formula & space group & functional & density [g/cm³] & mean distance to the nearest neighbour [Å] & lattice constant a [Å] & lattice constant b [Å] & lattice constant c [Å] & β of the conventional cell [°] \\
\hline
Ge$_{2}$BiInTe$_{5}$ & Cm & DFT (r2SCAN) & 6.175 & 2.791 & 13.47 & 6.111 & 9.880 & 132.9 \\